{"formula": "amorphous SiO2 on an amorphous InGaZnO4 substrate", "case": "O atom (bonded to 1 Ga at 1.84 Å and 2 In at 2.12 to 2.14 Å; 1.3 Å into the amorphous InGaZnO4 from the interface) in a stack", "xc": "PBEsol ΔSCF on HSE06 geometries", "remark": "atoms' shifts narrowly missed their lab check; one small model of the interface", "E_B − ⟨E_B⟩ for O 1s (average taken inside the amorphous InGaZnO4) [eV]": -0.26, "O 1s binding-energy shift in the initial-state approximation, referenced to the mean line inside the amorphous InGaZnO4 layer [eV]": -0.44, "O 1s binding-energy shift due to final-state effects (reference: average line inside the amorphous InGaZnO4 film) [eV]": 0.18}
{"formula": "amorphous InGaZnO4", "case": "O atom (neighbours Zn at 1.94 Å (which has 4 O), In at 2.14 Å (5 O), In at 2.14 Å (5 O), In at 2.34 Å (7 O)), quenched, defect-free, sample ID 7", "xc": "HSE06 ΔSCF on r2SCAN geometries", "remark": "not checked against measurements; a learned potential made the glass", "XPS chemical shift ΔE_b of the O 1s level relative to its mean in the defect-free film [eV]": -0.25}